DFT results

* hexagonal silica (P6₂22), under biaxial strain of +1% in the (112̄0) plane: TPSS calculated band gap 6.06 eV; vs measured: unstrained SiO2 (α-quartz, P3121): band gap 8.9 eV
* hexagonal InGaO₃ (P6₃/mmc), under biaxial strain of -0.8% in the (0001) plane: LDA calculated band gap 1.81 eV; vs measured: unstrained InGaO3 (β-Ga2O3 type, C2/m): band gap 3.3 eV (approximate)